{"compound": "step Ru(C₂H₅)* + H* ⟶ C₂H₆* + Ru* on the Ru(0001) slab", "method": "r²SCAN+rVV10//rev-vdW-DF2", "remark": "this method puts whole depositions too far uphill", "ΔE_rxn (species adsorbed separately) [eV]": 0.51}